Calculated properties

HSE gives SnZrSr2O6 in P4/mmm, no. 123 a calculated smallest direct gap of 5.808 eV.